First-principles data

caesium antimony bromide (P-3m1) by r²SCAN+rVV10 → elastic constant C11 25.4 GPa, elastic constant C12 9.8 GPa, elastic constant C13 10.1 GPa, elastic constant C33 31.1 GPa, elastic constant C44 8.9 GPa, elastic constant C14 0.9 GPa
calcium nickel copper silicide (Ca2Ni3CuSi4) (P-4m2) by r2SCAN → elastic constant C11 203 GPa, elastic constant C12 45.8 GPa, elastic constant C13 94.4 GPa, elastic constant C33 176 GPa, elastic constant C44 69.2 GPa, elastic constant C66 42.4 GPa